DFT results

Formula & Symmetry & Case & Functional & Remark & Result \\
\hline
TiAl & P4/mmm, tetragonal & Oᵢ defect, at 1 bar O₂, assuming no compound formation & DFT-r2SCAN & not checked against measurements; run without spin, though r2SCAN would give the crystal moments; beyond the dilute limit, so only a formal value & log10 of the solubility in O atoms per host atom (100 °C) 44.5; log10 of the solubility in O atoms per host atom (400 °C) 22.5; log10 of the solubility in O atoms per host atom (800 °C) 12.5 \\
(Mg, Hf)-codoped w-GaN with Mg on 8.33% and Hf on 8.33% of cation sites & - & (0001) film, in-plane biaxial strain +2%, a single quasi-random Ga₄₀Mg₄Hf₄N₄₈ configuration & DFT (LDA) & the same calculation in HSE06 missed its lab check & calculated band gap (counting any defect levels) 1.81 eV \\
the gas-phase ligand exchange WCl6 + Al(CH3)3 → W(CH3)Cl5 + Al(CH3)2Cl & - & - & ωB97X-D3(BJ) & - & W-Cl distance (reacting bond in the first reactant) 2.27 Å; W-Cl Mayer bond order (reacting bond in the first reactant) 1.17; Hirshfeld charge on the W in the first reactant 0.57 e; Al-C distance (reacting bond in the second reactant) 1.96 Å; Al-C Mayer bond order (reacting bond in the second reactant) 1.05; Hirshfeld charge on the Al in the second reactant 0.59 e \\
bare (0001) face of ruthenium & - & 1-hexyne adsorbed, cell footprint 1.01 nm² & transition-state theory on rev-vdW-DF2//r2SCAN+rVV10 & this method missed its lab check on desorption & Arrhenius activation energy of molecular desorption (250 °C) 3.34 eV; log10 of the rate constant of molecular desorption in s⁻¹ (150 °C) -20.8; log10 of the rate constant of molecular desorption in s⁻¹ (250 °C) -13.1; log10 of the rate constant of molecular desorption in s⁻¹ (350 °C) -8.0; log10 of the rate constant of molecular desorption in s⁻¹ (450 °C) -4.3 \\
Mo & - & Mg–vacancy pair moving on the Mo sublattice, path: the lowest for long-range travel & RPBE & a rival form or path lies close; the same calculation in PBEsol missed its lab check & migration volume (positive if pressure raises the barrier) 0.2 Å³; slope of the migration barrier with tensile biaxial strain in the (110) plane (minimum over orientations) -49 meV/%; slope of the migration barrier with tensile biaxial strain in the (110) plane (maximum over orientations) 53 meV/%; slope of the migration barrier with tensile strain under uniaxial stress along [100] (minimum over orientations) -4 meV/%; slope of the migration barrier with tensile strain under uniaxial stress along [100] (maximum over orientations) 5 meV/% \\
YSi & Cmcm, orthorhombic & Siᵢ defect & PBEsol + transition-state theory with r2SCAN vibrations & the same calculation in r2SCAN missed its lab check on diffusion in compounds; a lower path may exist & log10 of the defect's own diffusion coefficient in cm²/s at 300 °C (along b) -12.7 \\
single gas-phase pair of neutral Kr atoms & - & lowest potential curve found, separated-atom asymptote set to zero & scalar-relativistic PBE0 & the same calculation in r2SCAN missed its lab check on noble gases' repulsion below 80 eV & interaction energy (3.5 Å apart) 0.044 eV; interaction energy (3.75 Å apart) 0.011 eV \\
InGaZnO₄ & P2/m, monoclinic & V_Ga-W_In associate, Ga and Zn ordered in rows, charge +1, spin 1/2, on the In site with 6 O at a mean 2.19 Å, about C1 symmetry, nucleus: In with 6 O at 2.14 to 2.21 Å, 4.85 Å from the atom with the most spin & DD-PBE0 on HSE06 geometries & not fully relaxed & quadrupole coupling eQVzz/h of ¹¹⁵In 207 MHz; net spin on the atom (in its Voronoi cell) 0.000 electrons \\